DFT results

Task: estimate the r2SCAN+rVV10 result for triclinic Te3SeO8 in P-1, no. 2.
Answer: magnetic moment 0.00 μB/atom

Task: estimate the r2SCAN result for monoclinic AgRhS2 in P21/m, no. 11.
Answer: magnetic moment 0.00 μB/atom

Q: What does r2SCAN give for orthorhombic Li4Ho3Sn4 in Immm, no. 71 (remark: 4f moments left out)?
A: The magnetic moment is 0.00 μB/atom.

Task: estimate the r2SCAN+rVV10 result for cubic Sc3Ni6Zn2 in Im-3m, no. 229.
Answer: magnetic moment 0.00 μB/atom

Q: What does r2SCAN+rVV10 give for trigonal NaCuMnTe2 in P3m1, no. 156?
A: The magnetic moment is 0.00 μB/atom.

Task: estimate the r2SCAN result for monoclinic Ti11Se4 in C2/m, no. 12.
Answer: magnetic moment 0.00 μB/atom

Q: What does r2SCAN give for Lu4Ti3O12 in P-1?
A: The magnetic moment is 0.00 μB/atom.

Task: estimate the r2SCAN result for tetragonal Zr2Pt in I4/mcm, no. 140.
Answer: magnetic moment 0.00 μB/atom

Q: What does r2SCAN give for orthorhombic La5Sb4Te in Immm, no. 71?
A: The magnetic moment is 0.00 μB/atom.

Q: What does r2SCAN give for trigonal CaSnTeO6 in P312, no. 149?
A: The magnetic moment is 0.00 μB/atom.

Task: estimate the r2SCAN+D4 result for NbWS4 in Pm.
Answer: magnetic moment 0.00 μB/atom

Task: estimate the r2SCAN+rVV10 result for monoclinic Y6As5Te in C2/m, no. 12.
Answer: magnetic moment 0.00 μB/atom

Q: What does r2SCAN give for orthorhombic HfGa in Pbcm, no. 57?
A: The magnetic moment is 0.00 μB/atom.

Task: estimate the r2SCAN result for U2Mo in Fmmm.
Answer: magnetic moment 0.00 μB/atom

Task: estimate the r2SCAN result for monoclinic Co16Ru47Ge in Cm, no. 8 (remark: the magnetic order is undecided).
Answer: magnetic moment 0.00 μB/atom

Task: estimate the HSE06 result for Y4Zr3O12 in P-1.
Answer: magnetic moment 0.00 μB/atom

Q: What does r2SCAN+rVV10 give for tetragonal Sn4SbTe3 in I4/mmm, no. 139?
A: The magnetic moment is 0.00 μB/atom.

Task: estimate the r2SCAN result for monoclinic LaMg3Rh in P21/m, no. 11.
Answer: magnetic moment 0.00 μB/atom

Q: What does LDA give for tetragonal ZrGeTe in P4/nmm, no. 129?
A: The magnetic moment is 0.00 μB/atom.

Q: What does r2SCAN+D4 give for trigonal Y3N2 in P-3m1, no. 164?
A: The magnetic moment is 0.00 μB/atom.

Task: estimate the r2SCAN result for triclinic Sr4Sn11ReO16 in P1, no. 1.
Answer: magnetic moment 0.00 μB/atom

Q: What does r2SCAN+rVV10 give for tetragonal Er2OsCd in P4/mmm, no. 123 (remark: 4f moments left out)?
A: The magnetic moment is 0.00 μB/atom.

Task: estimate the r2SCAN result for orthorhombic WMo2NiB3 in Cmcm, no. 63.
Answer: magnetic moment 0.00 μB/atom

Q: What does r2SCAN+U give for monoclinic Ca2CrMoO6 in C2/m, no. 12?
A: The magnetic moment is 0.00 μB/atom.

Task: estimate the r2SCAN result for monoclinic Hg12Cd11VO24 in C2/m, no. 12 (remark: the magnetic order is undecided).
Answer: magnetic moment 0.00 μB/atom

Q: What does HSE06 give for tetragonal Ga2GeS in I-42d, no. 122?
A: The magnetic moment is 0.00 μB/atom.

Q: What does r2SCAN give for tetragonal Ag2CuSbTe4 in I-4, no. 82?
A: The magnetic moment is 0.00 μB/atom.

Q: What does r2SCAN+rVV10 give for orthorhombic Ba2Ga3Ge in Pmm2, no. 25?
A: The magnetic moment is 0.00 μB/atom.

Q: What does r2SCAN+D4 give for monoclinic TiXe15N16H16O48F32 in Cm, no. 8 (remark: the magnetic order is undecided)?
A: The magnetic moment is 0.01 μB/atom.

Q: What does r2SCAN give for urusovite CuAlO(AsO4)?
A: The magnetic moment is 0.00 μB/atom.

Q: What does r2SCAN+rVV10 give for Mg3Hg2Se5 in C2?
A: The magnetic moment is 0.00 μB/atom.

Q: What does r2SCAN give for monoclinic Ba2TaN3 in C2/c, no. 15?
A: The magnetic moment is 0.00 μB/atom.